{"formula": "SnCu3", "sg": "I4/mmm", "case": "(100) face, t_film = 9.6 Å", "xc": "PET-MAD-S 1.6 (machine-learned potential)", "surface formation energy [J m-2]": 1.14}
{"formula": "HfZr3CN3", "sg": "P4mm", "case": "neutral Zr vacancy (next to 4 C and 2 N), 32-atom cell", "xc": "DFT-HSE06", "electronic DOS in a window of about ±0.4 eV centered on the Fermi energy [states/eV per atom]": 0.170}
{"formula": "ordered Ta0.0625Nb0.9375", "sg": "Cmmm", "case": "neutral O at an interstitial site, Nb-rich case, periodic cell with 32 atoms", "xc": "DFT-HSE06", "remark": "doubtful: it includes the strain energy of another functional's geometry", "E_f [eV]": -4.45}
{"formula": "AgSO4", "sg": "I-4", "case": "(100) face, t_film = 8.8 Å", "xc": "DFT (LDA)", "surface formation energy [J m-2]": 0.31}